Simulation summary

tetragonal TiFe₃Al₂ intermetallic (space group P4/mmm) by DFT-PBEsol => total magnetic moment per atom 0.22 μB per atom
orthorhombic Pt₃Ni₂Al intermetallic (space group Cmmm), (010) facet, 5.8 Å film by DFT-PBEsol => total magnetic moment per atom 0.27 μB per atom